Simulation summary

RPBE//rev-vdW-DF2 predicts that Si/Ti-terminated C54-TiSi₂(131) (axes a < b < c) with adsorbed cyclo[CH₂CH₂CH₂CHCHCH] (remark: the same calculation in rev-vdW-DF2 missed its lab check) has a formation energy w.r.t. CH₄(g) + H₂(g) of 6.41 eV.
DD-PBE0 on HSE06 geometries gives the point defect Coᵢ in elemental silicon (Si) (charge 0, spin 1/2, about D3d symmetry, nucleus: Si with 4 Si at 2.35 to 2.36 Å, 7.05 Å from the atom with the most spin, mean of 12 alike) (remark: not HSE06's ground state) a local spin population from Voronoi analysis of 0.001 electrons.
r2SCAN predicts that an O atom (bonded to 3 In and 1 Zn; 3.81 Å from the defect) at an O vacancy (charge 0; the missing O was bonded to 1 Ga and 3 Zn; nearest metals Zn at 1.5 Å, Ga at 1.6 Å, Zn at 2.0 Å, Zn at 2.7 Å and Zn at 3.5 Å) in amorphous InGaZnO_x (In/Ga/Zn molar ratio 1/3/6) (remark: such values missed their lab check; a learned potential made the glass) has a ¹⁷O quadrupolar coupling constant C_Q of 4.90 MHz and an electric field gradient asymmetry parameter of 0.46.
r2SCAN predicts that an In atom (bonded to 5 O; 2.97 Å from the defect) at interstitial H (charge +1; as a hydroxyl; nearest metals Ga at 2.3 Å, Zn at 2.3 Å, Zn at 2.7 Å, Ga at 2.8 Å and In at 3.0 Å) in amorphous InGaZnO4 of low density (5.53 g/cm³) (remark: not checked against measurements; a learned potential made the glass; without the cell's charged background, about 0.2 eV higher per unit of positive charge; with the core hole its sign may differ) has an initial-state In 1s core-level shift (CLS) from the mean In binding energy in the defect-free film of 0.12 eV and a defect-induced initial-state shift in the In 1s binding energy of the same atom of 0.17 eV.
harmonic transition-state theory on r2SCAN+rVV10//rev-vdW-DF2 predicts that Si₂H₆* → SiH₃SiH₂* + H* on Mo(321) precovered with 7.2 Cl/nm² (lateral cell area: 1.11 nm²) (remark: the same calculation in rev-vdW-DF2 missed its lab check on clean surfaces' barriers; the layer rearranges into a higher form than its reference, and a lower one may exist) has a log10 of the probability of reaction per impinging gas molecule at 300 °C, provided the layer does not block it of 0.0.
binary-encounter-Bethe (BEB) theory on G0W0 levels//ωB97X-D3(BJ) predicts that gaseous Nb(OMe)2 (name: dimethoxoniobium) (remark: not checked against measurements) has an electron-impact ionisation rate coefficient for Maxwellian electrons at kT = 2 eV of 1.5e-15 m³/s, an electron-impact ionisation rate coefficient for Maxwellian electrons at kT = 3 eV of 7.3e-15 m³/s, an electron-impact ionisation rate coefficient for Maxwellian electrons at kT = 5 eV of 3.3e-14 m³/s and an electron-impact ionisation rate coefficient for Maxwellian electrons at kT = 10 eV of 1.3e-13 m³/s.
BEEF-vdW on rev-vdW-DF2 geometries gives an ordered monolayer of the carboxylic acid C7H6O2 (R-COOH → RCOO* + ½ H2, R = phenyl) on bare Ti(0001) (remark: this kind of calculation missed its lab check; r2SCAN+rVV10's magnetism here may be an artefact; at one density or more, a carboxylate has bent over, and binds through its carbon too; at one density or more, without spin, though the layer may be magnetic) a packing density with the lowest energy per molecule among 3.37, 3.85 and 4.49 of 3.37 molecules/nm².
HSE06 predicts that the point defect Ce_Zr in ordered Hf₀.₅Zr₀.₅O₂ in Cmmm, No. 65 (remark: not checked against measurements) has a ZPL (h⁺ capture at q = -1) of 3.40 eV, a Franck-Condon shift d_FC for capture of a hole by a center of charge -1 of 1.11 eV, a mean phonon energy E_ph for capture of a hole by the -1 charge state of 78 meV, a lower bound on the HR factor for hole capture at charge -1 of 14.2, a classical hole capture barrier (q = -1) of 1.18 eV and a peak photon energy emitted if hole capture by the -1 charge state is radiative of 2.29 eV.
HSE06 gives the (Ag_Zn–N_O) defect complex in zinc(II) oxide (ZnO) (charge -1, spin 1/2, about C3v symmetry, nucleus: O with 4 Zn at 1.98 Å, 5.41 Å from the atom with the most spin) a ¹⁷O principal hyperfine coupling constant (smallest in magnitude) of -1.54 MHz, a ¹⁷O principal hyperfine coupling constant (middle by magnitude) of -1.54 MHz, a ¹⁷O principal hyperfine coupling constant (largest in magnitude) of -2.17 MHz and a core correction A_1c to the ¹⁷O Fermi-contact hyperfine coupling of 0.03 MHz.
rev-vdW-DF2 gives the reaction RuCp2* → Ru(cyclo[CCHCHCHCH])(Cp)* + H* on Al-terminated RuAl(100) precovered with 14.9 Al per nm² (lateral cell area: 1.61 nm²) (remark: the layer is metastable; DFT didn't follow the whole path) a C-H separation at the saddle point for the dissociating bond of 1.65 angstrom, a modulus of the imaginary harmonic frequency of the transition structure on a rigid slab of 922 1/cm and a net Bader charge on the adsorbate in the activated complex of -2.35 e.
r2SCAN+rVV10 with HSE06 band edges + a polaron self-interaction correction predicts that Na on Zn's site in MgZnSe2 in P-4m2 (an ordered alloy) (remark: the host's gap may be too narrow; this method missed its lab check) has an ε(0/−) − E_v of 0.67 eV and an E_c − ε(0/−) of 2.27 eV.
PBE0-D3(BJ)//ωB97X-D3(BJ) predicts that the gas-phase dissociative ionization e⁻ + V(NtBu)Cl3 → VCl3 + NtBu⁺ (rearranged) + 2 e⁻ (remark: not checked against measurements; the double hybrid and the other functionals disagree) has an E_th (thermochemical, 0 K) of 9.55 eV.
HSE06 ΔSCF on r2SCAN+rVV10 geometries predicts that an In atom (bonded to 2 C and O, and to O of the surface) of intact adsorbed InMe2(OiPr) on α-cristobalite SiO2(101) with 4.9 single silanols per nm² (coverage 0.61 per nm²) (remark: not checked against measurements; at best metastable, as a reacted form is lower) has a core-level In 3d5/2 binding-energy shift (relative to In bonded to O and 2 C in gaseous InMe2(OiPr)) of -0.13 eV.
ωB97X-D3(BJ) gives the gas-phase ligand exchange between Mo(N(CH₃)₂)4 and SiH₂Cl₂ yielding Mo(N(CH₃)₂)3(SiHCl₂) and HN(CH₃)₂ a relative entropy ΔS of the singlet TS in step 2 of 2 at 298 K and 1 bar (separated reactants as zero) of -171.2 J/(mol K) and a ZPE(TS) − ΣZPE(separated reactants) for step 2 of 2 on the singlet path of 14.1 kJ/mol.
HSE06 predicts that the (In_Ga–V_N) defect complex in gallium(III) nitride (GaN) (charge-state-specific ground-state geometry) (remark: not checked against measurements) has a lowest principal elastic dipole moment at charge +2 and E_F = E_v (positive sign: defect expands the lattice) of 9.8 eV, an intermediate principal component of the defect elastic dipole in charge state +2, Fermi energy at the valence-band maximum, positive for a defect that expands the host of 13.7 eV and a largest principal value of the elastic dipole tensor in charge state +2 with the Fermi level at the VBM (positive for lattice expansion) of 16.6 eV.
HSE06+rVV10 on r2SCAN+rVV10 geometries gives isolated Nb atom on substrate-free 1T-HfSe₂ single layer with a cross-layer Se vacancy pair on nearest-neighbour top and bottom sites (adsorption geometry, 46-atom sheet under periodic boundary conditions) (remark: the spin state depends on the k-mesh) an energy of the highest occupied state referenced to the atom-side vacuum level of -4.76 eV and a bottom empty electronic level, measured from the vacuum level on the side where the atom sits of -4.47 eV.
HSE06-D3(BJ)//r2SCAN+rVV10 with a ωB97M-V cluster correction gives the etch step I(g) → I (on its neighbour Ge), with the surface's Ge-Ge (the named bond) parted, and Ge-H formed (the first reaction of I• near the Ge-Ge dimer bond of (*Ge)2(*GeH)GeI) on Ge(100)-(2×1), with one H on each dimer atom (1.28 nm² cell) (remark: r2SCAN+rVV10 missed its lab check on barriers; a barrierless path may exist; another bond may react more easily; its electronic state is in doubt; semilocal DFT tends to lower or remove radicals' barriers) an energy barrier for the back reaction of 0.38 eV.
r2SCAN predicts that an O atom (bonded to 3 In and 1 Zn; 3.10 Å from the defect) at an O vacancy (charge +2; the missing O was bonded to 2 In and 2 Zn; nearest metals Zn at 2.4 Å, In at 2.5 Å, Zn at 2.7 Å, In at 2.8 Å and Zn at 2.9 Å) in amorphous indium zinc oxide with an atomic In:Zn ratio of 1:1 (remark: not checked against measurements; a learned potential made the glass; without the cell's charged background, about 0.2 eV higher per unit of positive charge; with the core hole its sign may differ) has an initial-state O 1s core-level shift (CLS) from the mean O binding energy in the defect-free film of 0.20 eV and a defect-induced initial-state shift in the O 1s binding energy of the same atom of 0.13 eV.
r2SCAN gives the V_Ti–P complex in dititanium nitride (Ti₂N) in P4₂/mnm, No. 136 (P surrounded by 5 Ti and 1 N, with matrix N pushed off the regular sites) (remark: not checked against measurements; the lowest interstitial has a host atom off its site, which may take a high barrier to reach; in the undisturbed crystal it would dissolve less, bind to vacancies more strongly and perhaps move faster) a ZPE-uncorrected E_bind(P_i–vacancy) with attraction taken as positive of 1.36 eV and an interstitial P–vacancy binding energy including zero-point energy (positive = attractive) of 1.38 eV.
r2SCAN molecular dynamics gives the recoil ejection of HfF from the surface of fluorinated monoclinic HfO₂(-111) surface with 18.3 F atoms per nm² (outward normal kick, whole HfF moiety, anchored by 3 Hf-O and 4 Hf-F bonds, Hf 1.78 Å below the highest atom, 1.31 nm² cell, 0 K) (remark: not checked against measurements; it probably comes clear as an ion, and the cost of making it neutral is counted) an outward E_kin of HfF₃ after escape (estimate for 13.84 eV recoil) of 0.41 eV.
r2SCAN with a full core hole predicts that an O atom (of a hydroxyl; neighbours Ga at 1.89 Å (which has 4 O), Ga at 1.97 Å (5 O); H at 0.984 Å; 0.98 Å from the defect) at interstitial H (charge +1; as a hydroxyl; nearest metals Ga at 2.3 Å, Ga at 2.4 Å, In at 2.8 Å, Ga at 2.9 Å and In at 3.0 Å) in amorphous InGaZnO_x (In/Ga/Zn molar ratio 1/2/1) (1 eV broadening applied, energy calibrant: measured ZnO peak) (remark: not checked against measurements; a learned potential made the glass; includes a lasting rearrangement of the glass) has an O K-edge absorption cross section at the 1st of 2 peaks of 1.79 Mb and an O K-edge XANES peak height (absolute cross section, 2nd of 2 peaks) of 0.53 Mb.
PBEsol on r2SCAN geometries predicts that Pt diffusing by the vacancy mechanism in niobium(IV) carbide (NbC) in Fm-3m, No. 225 (on the Nb sublattice, in a pair with one Nb vacancy) (remark: not checked against measurements; the ideal crystal is unstable in this method; activation energies built on it missed their lab check) has an E_m (3D) of 3.76 eV and an E_saddle,max (solute hops) − E_min (solute–vacancy pair) of 3.76 eV.
HSE06 predicts that the (Be_Al–C_N) defect complex in aluminium nitride (AlN) (charge +1, spin 1/2, about Cs symmetry, nucleus: N with 1 C at 1.53 Å, 1 Be at 1.68 Å and 2 Al at 2.02 Å, 1.53 Å from the atom with the most spin) (remark: this charge is never the stable one) has a site-projected net spin of p character (PAW sphere) of 0.075 electrons.
HSE06 on r2SCAN geometries gives an In atom (bonded to 6 O; 2.92 Å from the defect) at interstitial H (charge +1; as a hydroxyl; nearest metals Zn at 2.4 Å, Ga at 2.5 Å, Zn at 2.5 Å, In at 2.9 Å and In at 3.1 Å) in amorphous InGaZnO_x (In/Ga/Zn molar ratio 3/2/1) (remark: such values missed their lab check, which had only other elements; a learned potential made the glass) an indium-115 quadrupolar coupling C_Q of 181 MHz.
r2SCAN+rVV10 gives the reaction S-S + HBr → S-Br + H-S of one molecule with one S-S bond in a-GeS₂ (at one 2.06 Å bond picked as typical, with the attacked S bonded to 1 S and 1 Ge, and the leaving S to 1 S and 1 Ge at an angle of 94° to the bond, in the product) (remark: a learned potential made the glass) a separation between the attacked S and the departing S of 2.85 angstrom, a r(S_attacked–Br_molecule) of 2.25 angstrom, a Br(molecule)–H(transferred) distance of 5.27 angstrom and a r(leaving S···transferred H) of 1.35 angstrom.
r2SCAN+rVV10//rev-vdW-DF2 gives CH₃CH(CH₃)OH on CO-precovered Ir(111) (7.8 CO/nm²) (lateral cell area: 1.03 nm²) (remark: the same calculation in rev-vdW-DF2 missed its lab check on clean surfaces; the layer rearranges into a higher form than its reference, and a lower one may exist) an adsorption energy ΔE_ads (exothermic negative) of -0.79 eV and an adsorption energy penalty vs. the clean surface (positive = weaker binding) of 0.30 eV.
r2SCAN predicts that an In atom (bonded to 5 O; 3.15 Å from the defect) at an O vacancy holding two H (charge 0; as two H on metals; the missing O was bonded to 2 In and 1 Ga; nearest metals In at 1.8 Å, In at 2.1 Å, Ga at 2.9 Å, In at 3.2 Å and In at 3.5 Å) in amorphous InGaZnO_x (In/Ga/Zn molar ratio 10/1/1) (remark: not checked against measurements; a learned potential made the glass; with the core hole its sign may differ) has an initial-state In 1s core-level shift (CLS) from the mean In binding energy in the defect-free film of 0.19 eV and a defect-induced initial-state shift in the In 1s binding energy of the same atom of -0.05 eV.
HSE06 predicts that the (Be_Al–V_Al) defect complex in theta-aluminium oxide (at the energy minimum of the migration path) (remark: the pair may not be bound; a rival form or path lies close; not checked against measurements) has a lowest principal elastic dipole moment at charge -4 and E_F = E_v (positive sign: defect expands the lattice) of -20.2 eV, an intermediate principal component of the defect elastic dipole in charge state -4, Fermi energy at the valence-band maximum, positive for a defect that expands the host of -1.6 eV and a largest principal value of the elastic dipole tensor in charge state -4 with the Fermi level at the VBM (positive for lattice expansion) of 9.3 eV.
harmonic transition-state theory on optB88-vdW//rev-vdW-DF2 gives CH₂C* dissociating to CHC* + H* on Al/Cu-terminated θ-CuAl₂(101) (remark: the same calculation in rev-vdW-DF2 missed its lab check on barriers) a log10 of the reverse rate coefficient in s⁻¹ per surface site at 300 °C, for unit coverages of the reacting species of 6.3.
LAK on r2SCAN geometries predicts that a Ga atom (bonded to 5 O at 1.85 to 2.20 Å) in amorphous indium gallium oxide with an atomic In:Ga ratio of 1:1 (non-defective cell, melt-quench realization 6) (remark: such values missed their lab check; a learned potential made the glass) has a ⁷¹Ga QCC (C_Q) of 22.3 MHz.
r2SCAN gives an O atom (bonded to 3 Ga; 3.06 Å from the defect) at an O vacancy (charge +2; the missing O was bonded to 2 Ga and 1 Zn; nearest metals Zn at 2.1 Å, Ga at 2.4 Å, Ga at 2.6 Å, Ga at 2.9 Å and Ga at 3.2 Å) in amorphous gallium zinc oxide with an atomic Ga:Zn ratio of 5:1 (remark: such values missed their lab check; a learned potential made the glass) a ¹⁷O quadrupolar coupling constant C_Q of 5.17 MHz and an electric field gradient asymmetry parameter of 0.22.
r2SCAN predicts that an O atom (bonded to 2 In and 1 Ga; 3.96 Å from the defect) at an O vacancy holding one H (charge -1; as H on metal; the missing O was bonded to 3 In and 1 Zn; nearest metals In at 2.0 Å, Zn at 2.2 Å, In at 2.3 Å, In at 2.3 Å and Ga at 3.0 Å) in amorphous InGaZnO_x (In/Ga/Zn molar ratio 3/1/1) (remark: such values missed their lab check; a learned potential made the glass; it may ionize in a larger cell; metals trap two of the electrons, and in HSE06 such forms are almost never as stable as charge +1; includes a lasting rearrangement of the glass) has a ¹⁷O quadrupolar coupling constant C_Q of 4.61 MHz and an electric field gradient asymmetry parameter of 0.86.